compound	symmetry	method	result
CaSb3F11	P1	PET-MAD, harmonic (on a structure that the potential relaxed and DFT didn't)	lowest Γ-point optical phonon frequency from a machine-learned potential (negative if imaginary) 39 cm-1; ML-potential frequency of the top Gamma-point phonon excluding the LO shift 596 cm-1; phonon ω_min over cell-doubling q (ML potential, < 0 if imaginary) -13 cm-1; MLIP maximum phonon frequency 612 cm-1
Zr2TiSe2S4	P-3m1	PET-MAD, harmonic (on a structure that the potential relaxed and DFT didn't)	lowest Γ-point optical phonon frequency from a machine-learned potential (negative if imaginary) 16 cm-1; ML-potential frequency of the top Gamma-point phonon excluding the LO shift 352 cm-1; phonon ω_min over cell-doubling q (ML potential, < 0 if imaginary) -41 cm-1; MLIP minimum phonon frequency ω_min (negative if imaginary, otherwise 0) -41 cm-1; MLIP maximum phonon frequency 352 cm-1